Calculated properties

Within transition-state theory on r²SCAN+rVV10, the reaction As-As + HF → As-F + H-As of one molecule with one As-As bond in amorphous phase of As₂Se₃ (at one typical 2.51 Å bond, attacked As bonded to 2 Se and 1 As, leaving As bonded to 2 Se and 1 As at 94° and 101° to the bond) (remark: not checked against measurements; a learned potential made the glass; the highest of 3 saddles; a higher saddle may lie on the way; no tunnelling or back reaction) is found to have a log10 of the prefactor in s⁻¹ (including the zero-point term, 25 °C) of 13.3, a log10 of the rate constant in s⁻¹ (once the molecule is beside the bond, 400 °C) of -0.5, a log10 of the rate per bond in s⁻¹ (in equilibrium with the gas at 1 bar, 400 °C) of -5.5, a log10 of the prefactor in s⁻¹ (including the zero-point term, 400 °C) of 12.8, a log10 of the rate constant in s⁻¹ (once the molecule is beside the bond, 900 °C) of 5.0 and a log10 of the rate per bond in s⁻¹ (in equilibrium with the gas at 1 bar, 900 °C) of -0.7.

Within RPBE on r²SCAN+rVV10 geometries, the Mo(110)/wz-Al₀.₆₇Sc₀.₃₃N(0001)/Mo(110) heterostructure under short-circuit conditions (8 cation planes thick, ordered alloy with zigzag chains of the rarer cation, bcc Mo strained to fit the film, single domain, with Ti in place of the metal of the electrode's first plane at its top interface, polarized away from the top interface) (remark: not checked against measurements) is found to have an out-of-plane electric field in the film (negative if it opposes the polarization) of 5.1 MV/cm.

Cᵢ in B1 PbSe was studied in r²SCAN+rVV10, where its distance from the C atom to its nearest neighbour, Se (charge +4) equals 2.02 Å, its distance from the C atom to its nearest neighbour, Se (charge +2) equals 1.99 Å and its distance from the C atom to its nearest neighbour, Se (charge -1) equals 1.88 Å.

Within r2SCAN, the oxygen interstitial (O_i) in the vicinity of the SiO₂–4H-SiC(112̄0) interface (0.4 Å into the amorphous SiO2 from interface 2, bonded to 1 C + 2 Si at charge 0, bonded to 2 Si at charge -2, Fermi level at the VBM of 4H-SiC, against O2 molecules) (remark: one site in one model; not checked against measurements) is found to have a formation energy (charge 0) of 0.52 eV.

a metal–ferroelectric–metal stack (P4mm PbTiO₃ (001) film, IrO₂ (110) electrodes with O termination, short-circuited) (11 cation planes thick, ending in PbO, rutile IrO2 strained to fit the film, single domain, at the interface that the polarization points toward) was studied in r²SCAN+rVV10 (remark: not checked against measurements; an electrode reconstructed; an interface reacted), where its distance from the film's outermost cations to the electrode's first plane equals 1.63 Å, its buckling of the electrode's first plane equals 0.09 Å, its Bader charge of the nearer half of the electrode equals -3.13 e/nm², its mean Bader charge of the film's outermost O equals -1.14 e and its greatest height of the film's O beyond its outermost cations equals -0.47 Å.

Within RPBE, Cl diffusion along the Σ3(112)[11̄0] symmetric tilt GB in fcc Cu (remark: the same calculation in r2SCAN missed its lab check) is found to have a segregation energy from its most stable site in bulk Cu (negative if bound) of -0.53 eV.

The band of the Si-O stretch of OH bonded to In and Si (one mode per cell) at the reacting site after the step O-H* + InMe3 → O-InMe2* + CH4 on OH-terminated α-cristobalite SiO₂(101) with 4.9 single Si-OH groups per nm² (A_cell = 1.6 nm²) was studied in r²SCAN+rVV10 (remark: not checked against measurements; the product may have lower forms), where its infrared intensity (per cell, field normal to the surface) equals 59 km/mol.

Within r2SCAN, vacancy-mediated migration of Au in AlSc (Pm3̄m, no. 221) (Sc-site substitutional–vacancy pair, vacancy also on the Sc site) is found to have a Bader charge of Au (in the lowest state) of -2.35 e, a magnetic moment of Au (in the lowest state) of 0 μB, a relaxation volume (in the lowest state) of -15.2 Å³, a shortest Au-Al distance (in the lowest state) of 2.72 Å and a shortest Au-Sc distance (in the lowest state) of 3.28 Å.